LDA gives RP-structured Sr5Ti4O13 ((001) film at 0% biaxial strain, space group Ccce) (remark: not checked against measurements) a strain energy E_strain relative to the zero-stress cell of 0.0 meV per formula unit and a ½(σ_11 + σ_22) in the film plane (positive when tensile) of 0.0 GPa.